DFT (LDA) predicts that Hf3TaS2Se6 (P2/m) (remark: doubtful: it includes the strain energy of another functional's geometry) has a formation energy of -1.26 eV/atom.

DFT-PBEsol gives Hf6Fe2CoN6 (Fmmm) a formation energy of -1.58 eV/atom.

DFT-r2SCAN predicts that ScTe4 (P4/mcc) has a formation energy of -0.66 eV/atom.

r²SCAN+SOC predicts that TiPtCu4 (F-43m) has a formation energy of -0.30 eV/atom.

DFT-r2SCAN gives MgCdZn2Te4 (Pm) a formation energy of -0.66 eV/atom.

DFT-r2SCAN predicts that Cu2Si (P-62m) has a formation energy of 0.03 eV/atom.

AM05 gives Cd2Hg4S3Se3 (Cm) a formation energy of -0.38 eV/atom.

OFR2 predicts that Ca2MgNi2 (Immm) (remark: doubtful: it includes the strain energy of another functional's geometry) has a formation energy of -0.11 eV/atom.

DFT-PBEsol gives MgHgI2 (R-3m) a formation energy of -0.85 eV/atom.

DFT-PBEsol gives Sn2HgO2Cl2 (C2/m) a formation energy of -1.00 eV/atom.

DFT-PBEsol predicts that Cd4HgSeTe4 (I-4) has a formation energy of -0.36 eV/atom.

PET-OMat-S (machine-learned potential) predicts that KRb3Li4Te4 (I4mm) has a formation energy of -1.08 eV/atom.